Simulation summary

Crystal & Space group & Functional & G [GPa] & E-modulus [GPa] \\
\hline
C$_3$Sc$_2$V$_2$ & P4/mmm & r²SCAN & 126 & 305 \\